DFT results

CdPt$_{5}$P in P4/mmm, tetragonal was studied in r2SCAN, where its unscreened plasma energy of free electrons equals 4.40 eV, its least unscreened plasma energy over polarisations equals 4.29 eV, its plasmonic quality −ε1/ε2 at 633 nm equals 0.03, its sunlight absorbed by an opaque piece equals 38 %, its daylight through a 10 nm film equals 16 % and its mean interband ε2 from 800 to 2500 nm equals 42.